Calculated properties

crystal & space group & theory & remark & highest-frequency Γ mode without LO–TO splitting [cm⁻¹] \\
\hline
tin strontium zirconium oxide SnSrZr$_2$O$_6$ & Amm2 & MACE-MPA-0 (machine-learned potential) & without LO-TO splitting & 726 \\